Simulation summary

orthorhombic RbZnBr3 (Cmc21) was studied in r²SCAN+rVV10, where its formation energy from the elements equals -1.43 eV/atom. Within PBE0, orthorhombic Na3Sr2SbO6 (Fddd) is found to have a formation energy from the elements of -2.06 eV/atom. Within r²SCAN+rVV10, monoclinic PdTi2Se4 (C2/m) is found to have a formation energy from the elements of -1.11 eV/atom. Within r²SCAN+U, monoclinic Ba2Cr2Ti4O13 (C2/m) is found to have a formation energy from the elements of -3.15 eV/atom. cubic CaMgAl4 (F-43m) was studied in r2SCAN meta-GGA, where its formation energy from the elements equals -0.16 eV/atom. CaYMg (P4/nmm) was studied in r2SCAN meta-GGA, where its formation energy from the elements equals -0.05 eV/atom. rhombohedral In3AlO6 (R-3) was studied in HSE06 hybrid DFT, where its formation energy from the elements equals -1.99 eV/atom. PbCu2SiS4 (P3221) was studied in HSE06+D3, where its formation energy from the elements equals -0.58 eV/atom. Within vdW-DF-cx, orthorhombic AuTl2Bi (Cmcm) is found to have a formation energy from the elements of 0.00 eV/atom. Measurements on Zr5Si3 (P63/mcm) find a formation enthalpy of -147 kcal/mol (298 K). Within r2SCAN meta-GGA, tetragonal Zr5Si3 (I4/mcm) is found to have a formation energy from the elements of -0.82 eV/atom. RaZnOS (Cmcm) was studied in HSE06 hybrid DFT, where its formation energy from the elements equals -1.83 eV/atom. rhombohedral ScNi6Ge4 (R-3m) was studied in r2SCAN meta-GGA, where its formation energy from the elements equals -0.36 eV/atom.